Simulation summary

compound	space group	system	theory	remark	result
aqueous Ga-P scission with HF as the etching species (Ga(OH)2(H2O)-PH2 cluster for GaP)	-	extra explicit waters: 4, etchant: 1 M, path: new group binds to the metal first	ωB97M-V/C-PCM//B3LYP-D4	this method missed its lab check; includes the metal's uptake of water; the metal may hold too few waters	Gibbs energy of the first intermediate relative to the separated reactants (with the bond whole and no new group other than water on the metal, 25 °C) -5.3 kJ/mol
4H-silicon carbide	P63mc, no. 186	(Si_{C} + N_{i}) complex, most stable geometry for each charge state	HSE06 hybrid DFT	the pair may not be bound; not checked against measurements	relaxation volume (charge -1, Fermi level at the valence band top) 25.7 Å³; relaxation volume (charge -1, Fermi level at the conduction band bottom) 25.4 Å³; slope of the formation energy with tensile biaxial strain in the (001) plane (charge -1, Fermi level at the valence band top) -702 meV/%; slope of the formation energy with tensile strain under uniaxial stress along [100] (charge -1, Fermi level at the valence band top, minimum over orientations) -360 meV/%; slope of the formation energy with tensile strain under uniaxial stress along [100] (charge -1, Fermi level at the valence band top, maximum over orientations) -207 meV/%
near-interface Ga vacancy in a pseudomorphic Al0.25Ga0.75N/GaN(0001) heterostructure	-	GaN/Al0.25Ga0.75N, Ga-polar (0001) GaN at interface 1, 3.6 Å into GaN, 4×N coordination, E_F at VBM of GaN, against α-Ga	HISS	one site in one model; the defect moves or rebonds away from this site; includes a wider rearrangement of the stack; a hybrid's energy for a metal is a doubtful reference; not checked against measurements	formation energy (charge +4) 4.45 eV
Si2H6_ads → 2 SiH3_ads on Ru(0001) (initial acac coverage 1.9 nm⁻²)	-	1.59 nm² cell, acac: acetylacetonate	optB88-vdW//rev-vdW-DF2	the same calculation in rev-vdW-DF2 missed its lab check on clean surfaces' barriers; an adsorbate has partly split; it may split as it lands; the barrier may be too high, as the path starts above the reactants' lowest state; an earlier saddle may be higher	activation barrier from the adsorbed reactant 0.90 eV
amorphous phase of In-Ga-Zn-O with 1:4:1 cation stoichiometry	-	O atom (bonded to 3 Ga; 3.33 Å from the defect) at an O vacancy holding two H (charge 0; as two H on metals; the missing O was bonded to 3 Ga; nearest metals Ga at 2.1 Å, Ga at 2.3 Å, Ga at 2.9 Å, Zn at 3.0 Å and Ga at 3.2 Å)	LAK on r2SCAN geometries	such values missed their lab check; a learned potential made the glass; includes a lasting rearrangement of the glass	quadrupole coupling C_Q of ¹⁷O 5.55 MHz
an N vacancy with added O near the interface of Al2O3 on GaN(0001)	-	4.1 Å into the GaN from interface 1, the Ga face, (0001), of GaN against Al2O3	r2SCAN meta-GGA	one site in one model; not checked against measurements	passivation reaction energy (negative if exothermic) exchanging atoms with O2 molecules (Fermi level at mid-gap of GaN) -5.41 eV; passivation reaction energy (negative if exothermic) from H2O, releasing H2 (Fermi level at mid-gap of GaN) -2.92 eV
amorphous phase of In-Ga-Zn-O with 3:1:1 cation stoichiometry	-	O atom (bonded to 1 In, 1 Ga and 1 Zn at 1.82 to 2.04 Å), quenched sample no. 5, free of defects	LAK on r2SCAN geometries	such values missed their lab check; a learned potential made the glass	quadrupole coupling C_Q of ¹⁷O 4.60 MHz
RhSi	Pnma	Ti migration by the vacancy mechanism, on Rh's site, paired with a vacancy of Rh, axes b < a < c	PBEsol on r2SCAN geometries	the same calculation in r2SCAN missed its lab check; an upper bound	activation energy of diffusion at a fixed vacancy concentration 2.75 eV